DFT results

PET-MAD-S 1.6 (machine-learned potential) gives TlPtBiO6 in No. 149 (+1.6% biaxial strain in the (10-10) plane) a volume of 13.4 Å³ per atom. HSE06 gives ordered AlAs0.375Sb0.625 in No. 160 (R3m order with 38% unlike pairs) a volume of 26.9 Å³ per atom.